AlInN2 (R3m), on the lattice of GaAlN2; GGA-PBE; m_e* 0.21 mₑ
HfMoTiC (P63mc); MACE-MPA-0 (machine-learned potential); lowest optical phonon frequency at Γ (imaginary shown as negative) -42.02 cm-1
Mg2PbN2 (P-3m1); r²SCAN (remark: without LO-TO splitting); top zone-centre optical mode 476 cm-1
BaAlGeH (P3m1); GW (G0W0@PBE) (remark: doubtful: the step to a band edge, which was taken from another method's bands, may not hold here); theoretical band gap 1.13 eV
PbSiGe2 (P-4m2); PET-OMAD-S (machine-learned potential) (remark: without LO-TO splitting); top zone-centre optical mode 346 cm-1
β-tin; GGA-PBE; electronic DOS in a window of about ±0.2 eV centered on the Fermi energy 0.499 states/eV per atom; average electron speed at the Fermi level 12.37 10⁵ m/s; total energy with respect to the diamond structure 45.01 meV per atom
antiperovskite MgCNi3, +2% biaxial strain in the (001) plane, other dimensions held; PET-MAD-S 1.6 (machine-learned potential); E(ε) − E(0) 9.944 meV per atom; mean in-plane normal stress in the tension-positive convention 6.987 GPa
BN (F-43m), -3% biaxial strain in the (110) plane; HSE06@PBE; theoretical band gap 5.48 eV [observed: unstrained BN (cubic, F-43m): band gap 6.4 eV]